DFT results

crystal  space group  system  functional  remark  result
ZrN  Fm-3m  randomly placed S atoms on N sites, 12.0 per 100 lattice sites, or 24% of the N sites, atoms at rest, averaged over directions  LDA + Kubo-Greenwood on PBEsol geometries  -  residual resistivity 46.9 μΩ cm; residual resistivity per defect concentration 3.9 μΩ cm per % of sites
Rh50Ti50 in the amorphous state  -  melt-quenched, atoms at rest  PBEsol + Kubo-Greenwood  the same calculation in r2SCAN missed its lab check on glasses; a learned potential made the glass  residual resistivity 180 μΩ cm
orthorhombic NiSi (nickel silicide)  Pnma, no. 62  randomly distributed substitutional S on Si sites, 12.0 per 100 lattice sites, or 24% of the Si sites, atoms at rest, averaged over directions  PBEsol + Kubo-Greenwood  -  residual resistivity 98.3 μΩ cm; residual resistivity per defect concentration 8.2 μΩ cm per % of sites
cubic W  Im-3m, no. 229  randomly distributed substitutional Ge on W sites, 12.0 per 100 lattice sites, atoms at rest, averaged over directions  r2SCAN + Kubo-Greenwood on PBEsol geometries  spin-orbit coupling, which is left out, would probably raise it  residual resistivity 123 μΩ cm; residual resistivity per defect concentration 10 μΩ cm per % of sites
Ru35W65 in the amorphous state  -  melt-quenched, atoms at rest  PBEsol + Kubo-Greenwood  the same calculation in r2SCAN missed its lab check on glasses; one sample is partly crystalline; a learned potential made the glass  residual resistivity 119 μΩ cm
OsSi  Pm-3m  randomly placed Os atoms on Si sites, 6.1 per 100 lattice sites, or 12% of the Si sites, begun with parallel moments, atoms at rest, averaged over directions, two spin channels in parallel  LDA + Kubo-Greenwood on PBEsol geometries  spin mixing could raise it; spin-orbit coupling, which is left out, would probably raise it; relaxed without spin  residual resistivity 153 μΩ cm; residual resistivity per defect concentration 25 μΩ cm per % of sites
cubic HfN (hafnium nitride)  Fm-3m, no. 225  randomly distributed substitutional Mo on Hf sites, 12.0 per 100 lattice sites, or 24% of the Hf sites, atoms at rest, averaged over directions  LDA + Kubo-Greenwood on PBEsol geometries  the true value may be far higher, owing to localization; functionals differ widely on it  residual resistivity 243 μΩ cm; residual resistivity per defect concentration 20 μΩ cm per % of sites
cubic intermetallic NiAl  Pm-3m, no. 221  randomly distributed substitutional Sb on Al sites, 2.8 per 100 lattice sites, or 6% of the Al sites, atoms at rest, averaged over directions  r2SCAN + Kubo-Greenwood on PBEsol geometries  -  residual resistivity 5.3 μΩ cm; residual resistivity per defect concentration 1.9 μΩ cm per % of sites
cubic Al  Fm-3m, no. 225  randomly distributed substitutional Ti on Al sites, 2.9 per 100 lattice sites, atoms at rest, averaged over directions  r2SCAN + Kubo-Greenwood on PBEsol geometries  -  residual resistivity 14.3 μΩ cm; residual resistivity per defect concentration 5.0 μΩ cm per % of sites
RuAl  Pm-3m  randomly placed Nb atoms on Al sites, 6.1 per 100 lattice sites, or 12% of the Al sites, atoms at rest, averaged over directions  PBEsol + Kubo-Greenwood  -  residual resistivity 28.0 μΩ cm; residual resistivity per defect concentration 4.6 μΩ cm per % of sites
TiSi2  Fddd  randomly placed Re atoms on Ti sites, 2.9 per 100 lattice sites, or 9% of the Ti sites, atoms at rest, averaged over directions  LDA + Kubo-Greenwood on PBEsol geometries  the extrapolation to zero broadening is over 20% unsure  residual resistivity 41.6 μΩ cm; residual resistivity per defect concentration 15 μΩ cm per % of sites